DFT results

crystal & space group & system & measured & theory & remark & result \\
\hline
rock-salt ZnO & Fm-3m & (001) surface, 8.5 Å film & bulk ZnO (wurtzite, P63mc): band gap = 3.2 eV & HSE06@PBE & - & calculated band gap 2.53 eV \\
gallium monosulfide & R3̄m & neutral sulfur interstitial, 28-atom cell & - & PBE+D3(BJ) & - & largest atomic shift in the host crystal 1.216 Å \\
SnGeO4 & I41md & (110) surface, 9.4 Å film & - & HSE06 & - & calculated minimum direct band gap 3.167 eV \\
Ge & P43212 & neutral F interstitial, 24-atom cell, from the pure elements & - & PBEsol & - & E_f -1.98 eV \\
rokühnite (H₄FeO₂Cl₂) & - & - & - & LDA & - & highest spin magnetic moment among all atomic sites 3.428 μ_B \\
MgSn3O4 & Pmm2 & sheet, 1 layer & - & revTPSS & doubtful & electron affinity 2.67 eV \\
Li₄Mg₂AuGa(112̄0) surface & R3m & 4.6 Å film & - & PBE & - & surface energy 0.67 J/m² \\
TiCu & Amm2 & Zr substituting for Ti (site 3 of 3), 5.56% Zr & - & PBE & - & a-axis lattice constant 4.481 Å; unit-cell parameter b 2.763 Å; lattice constant c 14.34 Å; doped-site bond distance d_avg, averaged over the 12 nearest neighbours 2.837 Å; change in cell volume per atom 1.224 % \\
TlAuP₂(112̄0) surface & R3m & 6.1 Å film & - & PBEsol & - & density of states within about 0.2 eV of the Fermi energy 0.353 states/eV per atom \\
Si4GeSn3 & P2 & Sb substituting for Sn (next to 2 Si and 2 Sn), 1 in 12 & - & PBE & - & a-axis lattice constant 5.923 Å; unit-cell parameter b 5.957 Å; lattice constant c 5.955 Å; doped-site bond distance d_avg, averaged over the 4 nearest neighbours 2.736 Å; change in cell volume per atom 0.150 % \\
In₂AlAs₂Sb & Imm2 & - & - & PBE & without LO-TO splitting & ω_max(Γ) 320 cm-1 \\
Zn2SnSiO6 & R-3 & - & - & rigid-ion Morse (force field) & - & arithmetic mean of the Voigt and Reuss shear moduli 44.72 GPa; E_VRH 119.5 GPa; elastic stiffness c11 206.0 GPa; elastic stiffness c12 117.7 GPa; elastic stiffness c13 45.81 GPa; elastic stiffness c33 265.0 GPa \\